First-principles data

formula & case & theory & ⁶⁹Ga quadrupole coupling constant [MHz] & Voronoi atomic spin population ρ [electrons] \\
\hline
wurtzite gallium nitride & defect pair of Ge on the Ga site and Mn on the Ga site, charge 0, spin 5/2, about C1 symmetry, nucleus: Ga with 4 N at 1.89 to 2.01 Å, 3.18 Å from the atom with the most spin & DD-PBE0 on HSE06 geometries & 19.0 & 0.011 \\